DFT results

tetragonal Ba2Sr2InGa3Al4 in I4mm, +1.5% shear deformation between [110] and [001]; rev-vdW-DF2; DOS within ~0.4 eV of EF: 0.366 states/eV per atom